Simulation summary

Calculations on La2MgBaO5 (No. 71) with GGA-PBEsol yield an electron effective mass of 0.80 electron masses. With GGA-PBEsol, we obtain for LaRu2AsP (I4mm) a lattice constant a of 4.085 Å, a lattice constant c of 10.58 Å, a density of 8.410 g/cm³ and a mean distance to the nearest neighbour of 2.513 Å.